## Ag3Pt3Si2 (Pmmm)
r2SCAN+rVV10 results
remark: doubtful: it includes the strain energy of another functional's geometry
formation energy: -0.05 eV atom⁻¹